Computed values

When trigonal Nb2Re2S5Se3 (#156) is calculated with DFT-LDA (remark: doubtful), the largest spin moment on one atom is 0.000 μB.